CdHgSTe(11-20) surface (space group R3m, no. 160), 6.6 Å thick film
functional: DFT-LDA
calculated band gap: 1.22 eV

BaCClNS(010) surface (space group P2_1/m, no. 11), 4.6 Å thick film
functional: PBE0@PBE
calculated band gap: 6.09 eV

chalcopyrite copper gallium sulfide(110) surface, 11.3 Å thick film
functional: DFT (PBE)
calculated band gap: 1.39 eV
experiment: bulk CuGaS2 (chalcopyrite, I-42d): band gap = 2.5 eV (298 K)

CdCl4Mg (space group P2/c, no. 13), atomically thin sheet, 2-layer stack
functional: PBE+D3(BJ)
calculated band gap: 4.21 eV

B3NP2 (space group Cmcm, no. 63), atomically thin sheet, 2-layer stack
functional: HSE06 hybrid DFT
calculated band gap: 0.86 eV

AuCuSn2(001) surface (space group Pnnm, no. 58), 4.4 Å thick film
functional: optB88-vdW
calculated band gap: 0.00 eV

Ga3InSe4 (space group Pm, no. 6)
functional: PBE+D3(BJ)
calculated band gap: 0.54 eV

LiInAsCl (space group R3m), (11-20) surface, 6.3 Å film
functional: HSE06@PBE
calculated band gap: 1.78 eV

trigonal potassium hexafluorogermanate(10-10) surface, 19.5 Å thick film
functional: DFT (PBEsol)
calculated band gap: 5.97 eV

ClCs2I5PbSn (space group Pmmm, no. 47)
functional: DFT (PBE)
calculated band gap: 0.99 eV

glaserite-type K3NaSe2O8 (space group P-3m1)
functional: r2SCAN+rVV10
calculated band gap: 4.70 eV

AsKMg4O3 (space group P-6m2, no. 187)
functional: MS2
calculated band gap: 1.73 eV